First-principles data

initially bare diamond(100), with symmetric dimers (2×1), after adsorbing 15.8 HF per nm², removal of one surface atom as CF4(g), 1.01 nm² supercell; r2SCAN+rVV10 (remark: not checked against measurements; an upper bound; r2SCAN+rVV10's magnetism here may be an artefact); removal energy (at the easiest site found, with any ligands taken from the surface): 5.12 eV
I/Al(100) with 3.1 I atoms nm⁻² adsorbed on the originally clean surface, removal of one surface atom as AlI3(g), 1.27 nm² supercell; rev-vdW-DF2//r2SCAN+rVV10 (remark: not checked against measurements; a rebuilt layer, which a real surface needn't reach; an upper bound); removal energy (at the easiest site found, with any ligands taken from the surface): 1.89 eV
clean ZrN(100) surface after uptake of 19.1 F atoms/nm², removal of one surface atom as NF3(g), 0.84 nm² supercell; r2SCAN+rVV10 (remark: not checked against measurements; a rebuilt layer, which a real surface needn't reach; an upper bound; the slab may be too thin); removal energy (at the easiest site found, with any ligands taken from the surface): 11.52 eV
clean GaAs(110) surface after uptake of 8.9 H atoms/nm², removal of one surface atom as GaH3(g), 1.35 nm² supercell; RPBE//r2SCAN+rVV10 (remark: not checked against measurements; an upper bound); removal energy (at the easiest site found, with any ligands taken from the surface): 3.50 eV
initially bare α-Al2O3(1-102), after adsorbing 8.2 HBr per nm², removal of one surface atom as AlBr3(g), 1.22 nm² cell; HSE06//r2SCAN+rVV10 (remark: not checked against measurements; a rebuilt layer, which a real surface needn't reach; an upper bound); removal energy (at the easiest site found, with any ligands taken from the surface): 1.11 eV
β-Si3N4(0001) with 6.0 OH and 6.0 NH per nm², after adsorbing 1.3 HF per nm², removal of one surface atom as NH3(g), 1.50 nm² cell; rev-vdW-DF2//r2SCAN+rVV10 (remark: not checked against measurements; a rebuilt layer, which a real surface needn't reach; an upper bound; the starting surface has a lower form); removal energy (at the easiest site found, with any ligands taken from the surface): 0.72 eV
(2×1)-reconstructed Si$_{0.5}$Ge$_{0.5}$(100) surface with every dimer atom capped by a single Cl, after adsorbing 13.1 × 10¹⁴ O atoms/cm², removal of one surface atom as GeO(g), 1.23 nm² supercell; HSE06//r2SCAN+rVV10 (remark: not checked against measurements; a rebuilt layer, which a real surface needn't reach; an upper bound; one random arrangement of the alloy); removal energy (at the easiest site found, with any ligands taken from the surface): 2.29 eV
initially bare Au(100), after adsorbing 3.0 H per nm², removal of one surface atom as Au(g), 1.34 nm² cell; r2SCAN+rVV10 (remark: not checked against measurements; an upper bound); removal energy (at the easiest site found, with any ligands taken from the surface): 4.49 eV
rearranged form of bare C54-TiSi2(001), after adsorbing 7.7 F per nm², removal of one surface atom as Ti(g), 1.57 nm² cell; RPBE//r2SCAN+rVV10 (remark: not checked against measurements; a rebuilt layer, which a real surface needn't reach; an upper bound); removal energy (at the easiest site found, with any ligands taken from the surface): 6.58 eV
TiO$_{2}$-terminated (001) surface of tetragonal SrTiO$_{3}$, bare before adsorbing 9.9 HCl per nm², removal of one surface atom as TiCl4(g), 1.21 nm² supercell; HSE06//r2SCAN+rVV10 (remark: not checked against measurements; a rebuilt layer, which a real surface needn't reach; an upper bound); removal energy (at the easiest site found, with any ligands taken from the surface): 2.47 eV
Ge(111), with one H on each top Ge atom, after replacing 2.4 H per nm² by F, removal of one surface atom as GeF(g), 1.25 nm² cell; HSE06//r2SCAN+rVV10 (remark: not checked against measurements; an upper bound); removal energy (at the easiest site found, with any ligands taken from the surface): 4.75 eV
initially bare monoclinic WO$_{3}$ (001) surface at a HCl coverage of 3.7 nm⁻², removal of one surface atom as H2O(g), 1.08 nm² supercell; r2SCAN+rVV10 (remark: not checked against measurements; an upper bound); removal energy (at the easiest site found, with any ligands taken from the surface): 2.38 eV